## hydrogen-terminated germanium (111) with one Ge-H bond per top-layer atom, etch step (*Ge)GeH2F + HCl(g) → *GeH + GeH2ClF(g) (HCl breaking the last Ge-Ge back bond), simulation cell of 1.25 nm²
r²SCAN+rVV10 results
new Ge-H bond length in the product: 1.54 Å